DFT results

B3LYP-D4/C-PCM with 12 explicit outer waters predicts that [Ta(C₁₀H₁₂N₂O₈)(OH)(H₂O)](aq) (square antiprismatic, singlet, ligand bound by 2 amine N and 4 carboxyl O; ligand, in any protonation state: ethylenediaminetetraacetate) has a mean bond length from Ta to the ligand's carboxyl O of 2.071 Å, a mean bond length from Ta to the ligand's amine N of 2.447 Å, a mean bond length from Ta to hydroxide of 1.965 Å, a mean bond length from Ta to water of 2.162 Å, a number of hydrogen bonds donated to the outer waters of 3 and a number of hydrogen bonds accepted from the outer waters of 7.